Computed values

Task: estimate the DFT-r2SCAN result for N on the P site paired with O on the P site in zinc-blende gallium phosphide [F-43m] (defect charge of -1) (remark: such values missed their lab check, which had only other elements; one k-point can split like atoms by about 0.3 eV).
Answer: P 2p initial-state CLS (binding-energy scale, perfect-crystal reference) of one atom at a distance of 5.6 Å from the defect centre -0.35 eV, Ga 2p initial-state CLS (binding-energy scale, perfect-crystal reference) of one atom at a distance of 6.0 Å from the defect centre -0.40 eV and P 2p initial-state CLS (binding-energy scale, perfect-crystal reference) of one atom at a distance of 6.0 Å from the defect centre -0.23 eV